Calculated properties

According to DFT-LDA, the (110) surface of tetragonal GeTe₂ (germanium ditelluride) (I4̄2d) (8.3 Å thick) has an ionization energy of 4.54 eV.